Computed values

Compound, Symmetry, Functional, Result
CuAu-ordered AgInSe2, P-4m2, PET-MAD-S 1.6 (machine-learned potential), Hill-averaged shear modulus GH 14.59 GPa; aggregate Young's modulus Y (VRH) 39.74 GPa; elastic tensor component C11 72.00 GPa; elastic tensor component C12 28.48 GPa; elastic tensor component C13 41.18 GPa; elastic tensor component C33 67.93 GPa
Zn2InPN4, Pmn21, DFT-PBEsol, Hill-averaged shear modulus GH 85.15 GPa; aggregate Young's modulus Y (VRH) 220.1 GPa; Poisson's ratio (Voigt–Reuss–Hill average) 0.292; longitudinal wave velocity of the polycrystalline aggregate 6.934 km/s; polycrystalline transverse sound velocity 3.755 km/s; Debye temperature from elastic constants 553.8 K